HSE06 on r²SCAN geometries gives an O atom (bonded to 3 In and 1 Ga; to 2 In and 1 Ga without the defect; 1.91 Å from the defect) at interstitial H (charge -1; as a hydroxyl; nearest metals In at 2.4 Å, In at 2.6 Å, In at 2.6 Å, Ga at 2.7 Å and In at 3.0 Å) in amorphous In-Ga-Zn-O (In:Ga:Zn = 5:1:3) (remark: such values missed their lab check; a learned potential made the glass; the structure isn't a minimum in HSE06; it may ionize in a larger cell; metals trap two of the electrons, and in HSE06 such forms are almost never as stable as charge +1) a quadrupole coupling C_Q of ¹⁷O of 4.81 MHz.
r²SCAN+rVV10 predicts that HI adsorbed on hydroxylated α-quartz SiO2(0001) with 9.7 geminal OH groups per nm² (molecular adsorbate, areal density 0.70 nm⁻²) (remark: this method missed its lab check) has an adsorption energy (negative if bound) of -0.25 eV.
r2SCAN meta-GGA predicts that an O atom (bonded to 2 In and 1 Zn; 2.89 Å from the defect) at an O vacancy (charge 0; the missing O was bonded to 3 In; nearest metals In at 1.5 Å, In at 1.9 Å, In at 2.6 Å, In at 3.0 Å and In at 3.5 Å) in amorphous In-Ga-Zn-O (In:Ga:Zn = 10:1:1) (remark: such values missed their lab check; a learned potential made the glass) has a quadrupole coupling C_Q of ¹⁷O of 5.50 MHz and a field-gradient asymmetry η of 0.47.
r²SCAN-D4//ωB97X-D3(BJ) predicts that gaseous Zr(OtBu)2 (name: bis(tert-butoxo)zirconium) has an electronic energy of the triplet relative to the singlet of -0.01 eV.
harmonic free energies on RPBE//rev-vdW-DF2 predicts that atomic oxygen overlayer on the platinum (111) surface (lateral cell area: 1.29 nm²) (remark: rough, and ignores reactions) has an equilibrium coverage (200 °C, under 10 Pa of O2) of 2.3 per nm², an equilibrium coverage (300 °C, under 10 Pa of O2) of 2.3 per nm² and an equilibrium coverage (400 °C, under 10 Pa of O2) of 0.0 per nm².
r²SCAN+rVV10 gives a surface Si atom (bonded to 3 Si, and to C of the adsorbate; 0.5 Å below the adsorbate-free surface's top heavy atom) beside intact adsorbed W(CO)6 on clean Si(100)-p(2×2) with buckled dimers (θ = 0.85 nm⁻²) (remark: at best metastable, as a reacted form is lower) a shortest bond length Si-Si of 2.33 Å, a longest bond length Si-Si of 2.34 Å and a bond length Si-C (to the adsorbate) of 1.96 Å.
r²SCAN+rVV10//rev-vdW-DF2 gives loss of a C atom from CH3C(C)CH* to the Al/Co-terminated CoAl(110) surface, leaving CH3CCH* + C* (remark: not checked against measurements; the slab's lower magnetic state isn't used) a reaction energy (each species adsorbed separately) of -0.74 eV.
RPBE on r²SCAN geometries predicts that the germanium recoil atom in germanium (Fd-3m) (individual trajectory, 144-atom cell, T = 0 K, struck atom bound to 4 Ge atoms and given 11.9 eV of kinetic energy, directed about 3° from [111] and 3° from the direction of a bonding partner, Ge atom 2.5 Å forward along the recoil axis at a lateral offset of 0.1 Å) (remark: not checked against measurements) has a potential energy over the perfect crystal's (at the trajectory's highest frame) of 8.18 eV.
r2SCAN meta-GGA predicts that an O atom (bonded to 3 Ga; 3.17 Å from the defect) at an O vacancy holding one H (charge +1; as H on metal; the missing O was bonded to 3 Ga; nearest metals Ga at 1.7 Å, Ga at 2.0 Å, Ga at 2.0 Å, Ga at 2.9 Å and Ga at 3.1 Å) in amorphous Ga2O3 (remark: not checked against measurements; a learned potential made the glass; without the cell's charged background, about 0.2 eV higher per unit of positive charge; with the core hole its sign may differ) has an initial-state O 1s binding-energy shift (relative to its element's mean in the defect-free film) of 0.14 eV and an initial-state O 1s binding-energy shift (relative to the same atom without the defect) of 0.01 eV.
RPBE on r²SCAN geometries predicts that Ge_Ni at the (110) APB in nickel monoaluminide (Pm-3m) (R = 1/2[1-11], after in-plane sliding away from the ideal structure) (remark: not checked against measurements) has a segregation energy (on the site nearest the fault plane, negative if bound) of -0.641 eV.
HSE06 (partly with r²SCAN force constants) + T-matrix and Boltzmann transport gives Zn on Si's site in β-Si3N4 (P63/m) (charge -2, no free-carrier scattering, 1e20 defects/cm³, averaged over directions) (remark: the same calculation in r2SCAN missed its lab check on dopants that give free carriers; the defect's scattering is probably a little low; may not be converged in the phonon mesh; this method makes the pure crystal's conductivity far too high; a defect's relative effect may be much too large) a reduction of the lattice thermal conductivity at 300 K of 62 %.
DD-PBE0 on r²SCAN geometries gives one Ca atom inserted into an a-C:H network containing 36% hydrogen (charge q = +2, EF − E_VBM = Eg/2, mean of the per-cell minimum-energy sites) (remark: not checked against measurements; the glass is a bond-switching model; the glass settled further in some cells) a solution energy (against a free Ca atom) of 0.00 eV.